First-principles data

crystal  case  functional  remark  quadrupole coupling C_Q of ¹¹⁵In [MHz]  field-gradient asymmetry η
amorphous phase of InGaZnO₄ (3 K/ps quench)  In atom (bonded to 6 O; 3.99 Å from the defect) at an O vacancy holding one H (charge +1; as H on metal; the missing O was bonded to 2 Ga and 2 Zn; nearest metals Zn at 1.6 Å, Zn at 2.2 Å, Ga at 2.3 Å, Ga at 2.6 Å and Ga at 3.5 Å)  r2SCAN meta-GGA  such values missed their lab check, which had only other elements; a learned potential made the glass  220  0.30